First-principles data

When an In atom (bonded to 6 O at 2.07 to 2.65 Å) in a-InGaZnO4 (low density, 5.24 g/cc) (quenched structure 6, no defects) is calculated with LAK on r2SCAN geometries (remark: such values missed their lab check, which had only other elements; a learned potential made the glass), the ¹¹⁵In quadrupolar coupling constant C_Q is 294 MHz.